First-principles data

Cd21NiSe22 (P-1)
functional: DFT-HSE06
volume: 23.5 Å³/atom

LiHf2ZrSe6 (P-31m)
functional: DFT-r2SCAN
calculated band gap: 0.00 eV

pyrochlore yttrium hafnate (Fd-3m)
functional: DFT-PBEsol
bulk modulus: 179 GPa

BaPd4AlSi2 (P4/mmm)
functional: DFT-r2SCAN
density: 7.05 g/cm³
cohesive energy: 4.59 eV/atom
states at Fermi level: 0.466 per eV per atom

Ti6C2N (P42/mnm)
functional: DFT-r2SCAN
volume: 12.8 Å³/atom

Ca3Zn2Ta2SiO12(110) slab (I41/acd)
functional: DFT-r2SCAN
surface energy: 1.98 J/m2

Hf5Pt2Cu3In3Sn2 (R3m)
functional: r2SCAN+rVV10
energy above competing phases: 34 meV/atom

CdNiGe2O6 (C2/c)
functional: DFT-r2SCAN
shear modulus: 52 GPa
Young's modulus: 138 GPa

Li3TlGa2O6 (Cmc21)
functional: r2SCAN+rVV10
net magnetic moment: 0.00 μB/atom

Tl4Ca8FeTiNb10O39 (P1)
functional: r2SCAN+U
volume: 14.1 Å³/atom

Na3VCl6 (C2)
functional: DFT-HSE06
remark: the magnetic order is undecided
net magnetic moment: 0.20 μB/atom

NaGaGeO4 (Pna21)
functional: DFT-HSE06
calculated least direct gap: 5.26 eV
calculated band gap with spin-orbit coupling: 5.20 eV

Pt2GaGe (P21/c)
functional: DFT-r2SCAN
shear modulus: 62 GPa
Young's modulus: 166 GPa

Lu2Ru2Sn (C2/c)
functional: DFT-r2SCAN
volume: 20.5 Å³/atom

GaAl2P3 (Cc), H_i defect
functional: DFT-r2SCAN
remark: may include the filling of a band
binding energy of one added H atom: -2.08 eV

Ta2Fe3Ge2 (R3m)
functional: DFT-r2SCAN
shear modulus: 125 GPa
Young's modulus: 317 GPa

V2Pd (Fmmm)
functional: DFT-r2SCAN
net magnetic moment: 0.00 μB/atom

Ba3AuO4 (I4/mmm), (211) surface
functional: r2SCAN+rVV10
remark: may be polar
surface energy: 0.92 J/m2

Li12Pt9Al26Si (P-3m1), H_i defect
functional: BEEF-vdW
binding energy of one added H atom: -1.02 eV
volume that one added H atom takes up: 7.3 Å³
change of the cell's net moment with one H atom added: 0.00 μB

Ag16In16PSe15S15At (P1)
functional: HSEsol
formation energy: -0.51 eV/atom

Ta4Mo2Ni16Ge7 (I4/mmm)
functional: DFT-r2SCAN
net magnetic moment: 0.00 μB/atom

Ta2ReGe(001) slab (P4/nmm)
functional: DFT-r2SCAN
surface energy: 0.89 J/m2

TlGaTi4O10 (I4/m)
functional: DFT-r2SCAN
calculated band gap: 2.74 eV

Pb4Zr3TiO12 (I4mm), (100) surface
functional: band alignment in G0W0 (on r2SCAN's bands)
ionisation energy by G0W0: 6.30 eV
electron affinity by G0W0 at the most stable face: 2.51 eV

Ba8Fe3GaS16 (Pm)
functional: r2SCAN+rVV10
calculated band gap: 0.00 eV

Ti2RuBe (P4/mmm)
functional: DFT-r2SCAN
formation energy: -0.48 eV/atom

CaLaHgAuO4 (P2/m)
functional: DFT-r2SCAN
formation energy: -2.15 eV/atom

ReAl2 (I4/mmm)
functional: DFT-r2SCAN
lead of parallel spins over the best other order: 12 meV per magnetic atom

ScSn3 (Cmcm)
functional: DFT-r2SCAN
volume: 24.7 Å³/atom

Cu6MnHfSb6F42 (P-1)
functional: DFT-r2SCAN
density: 4.44 g/cm³
energy above competing phases: 54 meV/atom
cohesive energy: 3.91 eV/atom
states at Fermi level: 0.30 per eV per atom

KSr3Ir2Ta2O12 (P42/n)
functional: DFT-PBEsol
volume: 12.4 Å³/atom

CaMgPd (Pnma)
functional: DFT-r2SCAN
formation energy: -0.60 eV/atom